First-principles data

Q: What does DFT (r2SCAN) give for substitutional Ru on the Pd site in amorphous Pd80Si20 (mean of the per-site values) (remark: this method missed its lab check; a learned potential made the glass; the electronic state varies in some hops; other atoms move most in some hops; some hops don't start from their lowest state; some hops differ from the host atom's; only 2 sites gave a value; sites were chosen for an easy hop of the host's atom)?
A: The activation energy offset from palladium self-diffusion by vacancy hopping (migration energy difference minus vacancy binding energy) is 0.05 eV.

Task: estimate the PBEsol on r2SCAN geometries result for substitutional Hg on the Pd site in amorphous Pd78Cu6Si16 (mean of the per-site values) (remark: the same calculation in r2SCAN missed its lab check; a learned potential made the glass; only 2 sites gave a value; sites were chosen for an easy hop of the host's atom).
Answer: activation energy offset from palladium self-diffusion by vacancy hopping (migration energy difference minus vacancy binding energy) -0.32 eV